{"compound": "a single W adatom on Cu(100) under 1.5% of biaxial tension", "method": "RPBE", "remark": "not checked against measurements; functionals disagree on its spin", "minimum activation energy for surface diffusion by hopping [eV]": 0.693, "energy barrier for the exchange mechanism with a surface atom [eV]": 0.327}